Task: estimate the r²SCAN result for a neutral K interstitial in KAlS2 in C2 (32-atom cell).
Answer: max. displacement of host atoms 1.431 Å

Q: What does r²SCAN give for a neutral B interstitial in Rh3PtTe8 in C2/m (36-atom cell)?
A: The max. displacement of host atoms is 1.854 Å.

Task: estimate the r²SCAN result for neutral C at an interstitial site (C_{i}) in Mg3IrZn8 in #8 (36-atom simulation cell).
Answer: max. displacement of host atoms 0.553 Å

Task: estimate the r²SCAN result for neutral interstitial Sr (Sr_{i}) in SrMgIrO6 in #149 (27-atom simulation cell).
Answer: max. displacement of host atoms 0.326 Å

Task: estimate the r²SCAN result for a neutral O interstitial in MoRh2Al in P4/mmm (32-atom cell).
Answer: max. displacement of host atoms 0.449 Å

Q: What does HSE give for neutral interstitial Mn (Mn_{i}) in manganese(II) tungstate in #63 (36-atom simulation cell) (remark: not the ground state)?
A: The max. displacement of host atoms is 0.211 Å.

Task: estimate the r²SCAN result for neutral interstitial Cd (Cd_{i}) in Cd5HgS3Se3 in #156 (36-atom simulation cell).
Answer: max. displacement of host atoms 1.732 Å

Q: What does HSE give for a neutral O-site vacancy (V_{O}) (site 3 of 4) in silicon pyrophosphate in #14 (40-atom simulation cell)?
A: The max. displacement of host atoms is 0.236 Å.

Q: What does r²SCAN give for neutral interstitial Pt (Pt_{i}) in CaPtGe in #157 (27-atom simulation cell)?
A: The max. displacement of host atoms is 0.748 Å.

Q: What does r²SCAN give for neutral interstitial Cr (Cr_{i}) in Ta4Cr2C3 in #156 (36-atom simulation cell) (remark: doubtful: the result may have an error that comes from the set-up or the analysis)?
A: The max. displacement of host atoms is 1.872 Å.

Q: What does r²SCAN give for neutral C at an interstitial site (C_{i}) in trigonal barium disilicide (27-atom simulation cell)?
A: The max. displacement of host atoms is 0.358 Å.

Q: What does r²SCAN give for a neutral Sn-site vacancy (V_{Sn}) (site 1 of 6) in ordered Sn0.375Ge0.5625Si0.0625 in #8 (32-atom simulation cell)?
A: The max. displacement of host atoms is 2.400 Å.

Task: estimate the r²SCAN result for a neutral La-on-Pt antisite (La_{Pt}) (site 2 of 5) in La2Pt8P in #8 (33-atom simulation cell).
Answer: max. displacement of host atoms 0.773 Å

Task: estimate the HSE result for neutral H at an interstitial site (H_{i}) in Zn6S5Se in #8 (36-atom simulation cell).
Answer: max. displacement of host atoms 0.570 Å

Task: estimate the r²SCAN result for neutral interstitial In (In_{i}) in In2GaTe3 in #164 (24-atom simulation cell).
Answer: max. displacement of host atoms 3.086 Å

Q: What does r²SCAN give for neutral interstitial Ru (Ru_{i}) in SrRuP in #129 (24-atom simulation cell)?
A: The max. displacement of host atoms is 0.061 Å.

Q: What does r²SCAN give for neutral interstitial As (As_{i}) in Al7As6Sb in #160 (42-atom simulation cell)?
A: The max. displacement of host atoms is 0.898 Å.

Q: What does r²SCAN give for neutral interstitial Cl (Cl_{i}) in Na3LuCl6 in #148 (30-atom simulation cell)?
A: The max. displacement of host atoms is 1.927 Å.

Task: estimate the r²SCAN result for neutral interstitial In (In_{i}) in In2Ga2BAs5 in #8 (50-atom simulation cell).
Answer: max. displacement of host atoms 1.429 Å

Task: estimate the r²SCAN result for a neutral N interstitial in Pd5AuCu2 in I4/mmm (32-atom cell).
Answer: max. displacement of host atoms 0.096 Å

Task: estimate the r²SCAN result for a neutral Te interstitial in Sc4GaTe2Se in P2/m (32-atom cell).
Answer: max. displacement of host atoms 2.510 Å

Task: estimate the r²SCAN+D3(BJ) result for neutral Li at an interstitial site (Li_{i}) in TeAsI in #12 (36-atom simulation cell).
Answer: max. displacement of host atoms 0.117 Å

Task: estimate the r²SCAN result for neutral H at an interstitial site (H_{i}) in Mo7RuN8 in #156 (32-atom simulation cell).
Answer: max. displacement of host atoms 0.233 Å

Task: estimate the r²SCAN result for a neutral Sr-site vacancy (V_{Sr}) in Sr6Ga5N in #167 (24-atom simulation cell).
Answer: max. displacement of host atoms 0.347 Å

Task: estimate the r²SCAN result for neutral He at an interstitial site (He_{i}) in SrAs in #187 (32-atom simulation cell).
Answer: max. displacement of host atoms 0.022 Å

Task: estimate the r²SCAN result for neutral C at an interstitial site (C_{i}) in Y6GaAs2Se3 in #12 (36-atom simulation cell).
Answer: max. displacement of host atoms 0.277 Å

Q: What does HSE give for neutral interstitial Ca (Ca_{i}) in Ca2VMnO7 in #8 (33-atom simulation cell)?
A: The max. displacement of host atoms is 0.973 Å.

Task: estimate the r²SCAN result for neutral H at an interstitial site (H_{i}) in ordered CaGa0.5Al0.5 in #63 (32-atom simulation cell).
Answer: max. displacement of host atoms 0.130 Å

Task: estimate the GGA-PBEsol result for a neutral N interstitial in CrWN2 in Cm (32-atom cell).
Answer: max. displacement of host atoms 0.397 Å

Q: What does r²SCAN give for neutral interstitial Zn (Zn_{i}) in zinc metavanadate in #38 (36-atom simulation cell)?
A: The max. displacement of host atoms is 0.114 Å.

Task: estimate the r²SCAN result for neutral N at an interstitial site (N_{i}) in titanium monotelluride in #109 (36-atom simulation cell).
Answer: max. displacement of host atoms 0.230 Å

Task: estimate the r²SCAN result for a neutral H interstitial in Ge4Si11C in Cm (32-atom cell).
Answer: max. displacement of host atoms 0.626 Å